Computed values

Calculations on Ru_Ga in gallium aluminum phosphide (GaAl3P4) (P-43m) (chemically ordered alloy) with HSE06 yield a Ru–P nearest-neighbour bond length for charge +1 of 2.27 Å, a Ru off-site displacement, q = +1 of 0.01 Å, a Ru–P nearest-neighbour bond length for charge 0 of 2.29 Å, a Ru off-site displacement, q = 0 of 0.09 Å, a Ru–P nearest-neighbour bond length for charge -1 of 2.33 Å and a Ru off-site displacement, q = -1 of 0.00 Å.